compound, symmetry, theory, ε∞, frequency of the lowest-lying optical mode [1/cm], maximum zone-center phonon frequency with LO-TO splitting [1/cm], maximum principal refractive index n_max, average Os BEC [e]
OsSeS, Pmn21, r2SCAN, 16.76, 116, 433, 4.29, -5.10